crystal; symmetry; method; remark; harmonic mean of the directional hole effective masses [mₑ]
orthorhombic C3H3BrO2; Cmc2_1; vdW-DF-C09; doubtful; 7.321
rhombohedral B2O6PtSr; R-3; TASK; -; 2.296
rhombohedral B2KO6Sb; R-3; r²SCAN; doubtful; 3.167
monoclinic CsI5Zn2; C2; r²SCAN; doubtful; 1.064